Simulation summary

hexagonal Nb₃Te₄(101̄0)/tetragonal AgGaTe₂(110) interface | r²SCAN+rVV10 with HSE06 band edges (remark: this method failed a lab check: a barrier's change between two metals on one substrate) | electron barrier: 0.80 eV | hole barrier: 0.26 eV
AlSb(001) contacted by Pt | r²SCAN with HSE06 band edges (remark: this method failed a lab check: a barrier's change between two contacts on one III–V crystal; this method failed a lab check: a barrier's change between two nitrides or other such compounds on Si or Ge) | electron barrier: 1.26 eV | hole barrier: 0.31 eV [experiment: Pt on AlSb: Schottky barrier for holes = 0.58 eV (p-type)]
tetragonal IrO₂(110)/tetragonal BaTiO₃(100) interface | r²SCAN+rVV10 with HSE06 band edges (remark: this method failed a lab check: a barrier's change between two metals on one substrate) | electron barrier: 1.26 eV | hole barrier: 2.02 eV
H as an interstitial at the interface of NiGe(010) on Ge(001), 1.55×10¹⁴ per cm² | r2SCAN (remark: another sort of site lies lower; the Fermi level reaches a band edge; an idealized interface; this method failed its lab check) | electron barrier: 0.31 eV | hole barrier: 0.05 eV
AlGaSb₂(110) contacted by Ta | r²SCAN with HSE06 band edges (remark: this method failed a lab check: a barrier's change between two contacts on one III–V crystal; this method failed a lab check: a barrier's change between two nitrides or other such compounds on Si or Ge) | electron barrier: 0.35 eV | hole barrier: 0.50 eV
Cr(110) on HfO2(001) (baddeleyite structure) | r²SCAN+rVV10 with HSE06 band edges | electron barrier: 1.55 eV
hexagonal YSi₂(101̄0)/tetragonal InGaP₂(001) [zincblende (100)] interface | r²SCAN+rVV10 with HSE06 band edges (remark: this method failed a lab check: a barrier's change between two metals on one substrate) | electron barrier: 0.41 eV | hole barrier: 1.37 eV
S occupying the Si site at the junction of C49 TiSi₂(010) with Si(001), 1.69×10¹⁴ atoms/cm² | r2SCAN (remark: a nearly equal site gives another shift; an idealized interface; this method failed its lab check) | electron barrier: 0.36 eV | hole barrier: 0.42 eV
WSSe monolayer (S side down) on a Pt(110) electrode | r²SCAN+rVV10 with HSE06 band edges (remark: this method failed a lab check: a barrier's change between two contacts, against spectra) | electron barrier: 0.862 eV | hole barrier: 1.068 eV
tetragonal Ta₃B₂(110)/orthorhombic SrCaGe(100) interface | r²SCAN+rVV10 with HSE06 band edges (remark: this method failed a lab check: a barrier's change between two metals on one substrate) | electron barrier: -0.21 eV | hole barrier: 1.06 eV
Au(001) in contact with ZrO₂(210) (polar orthorhombic hafnia type) | r²SCAN+rVV10 with HSE06 band edges | electron barrier: 2.63 eV [experiment: Au on ZrO2: Schottky barrier for electrons = 3.5 eV (ALD film on (100) Si, internal photoemission)]
Ta(110) in contact with In₂O₃(110) (bixbyite type) | r²SCAN+rVV10 with HSE06 band edges | electron barrier: -0.64 eV
interfacial F interstitial, Er₃Si₅(112̄1) on Si(001), 1.69×10¹⁴ atoms/cm² | HSE06 (remark: a lone dopant may differ; an idealized interface; the same calculation in r2SCAN failed its lab check) | electron barrier: 0.79 eV | hole barrier: 0.36 eV
Ta5Si3 on diamond(110) | r²SCAN with HSE06 band edges (remark: this method failed its lab check) | electron barrier: 4.16 eV | hole barrier: 1.14 eV
Zr in place of Ti at the interface of C49-TiSi2(010) on Si(001), 1.69×10¹⁴ per cm² | r2SCAN (remark: an idealized interface; this method failed its lab check) | electron barrier: 0.41 eV | hole barrier: 0.37 eV
Rh(111) in contact with ilmenite-type MgTiO₃(101̄4) | r²SCAN+rVV10 with HSE06 band edges | electron barrier: 1.43 eV
amorphous Zr0.6Ti0.4O2 on 4H-SiC | r²SCAN with hybrid band edges (remark: a learned potential made the glass; this method failed a lab check: barrier for electrons) | electron barrier: -0.163 eV
(010)-oriented TiGe₂ contact on (001)-oriented germanium, with selenium substituted for germanium at the interface, 1.24×10¹⁴ atoms/cm² | HSE06 (remark: an idealized interface; the same calculation in r2SCAN failed its lab check) | electron barrier: 0.61 eV | hole barrier: 0.14 eV
cubic ErSb(100)/tetragonal BaTiO₃(100) interface | r²SCAN+rVV10 with HSE06 band edges (remark: this method failed a lab check: a barrier's change between two metals on one substrate; 4f levels left out) | electron barrier: 0.06 eV | hole barrier: 3.22 eV
P42/mnm RuO2(100) on P63/mmc MoS2(0001) | r²SCAN+rVV10 with HSE06 band edges (remark: this method failed a lab check: a barrier's change between two metals on one substrate) | electron barrier: 1.20 eV | hole barrier: 0.25 eV
hexagonal MoC(101̄0)/rhombohedral NaYS₂(101̄4) interface | r²SCAN+rVV10 with HSE06 band edges (remark: this method failed a lab check: a barrier's change between two metals on one substrate) | electron barrier: 0.97 eV | hole barrier: 2.22 eV
3C-SiC(110) contacted by Pd₃P | r²SCAN with HSE06 band edges (remark: this method failed its lab check) | electron barrier: 0.39 eV | hole barrier: 1.83 eV
Ga₂AsSb(110) contacted by ScSn₂ | r²SCAN with HSE06 band edges (remark: this method failed its lab check) | electron barrier: 0.03 eV | hole barrier: 0.39 eV
NiSi2 on AlN(0001) | r²SCAN with HSE06 band edges (remark: this method failed its lab check) | electron barrier: 2.05 eV | hole barrier: 3.55 eV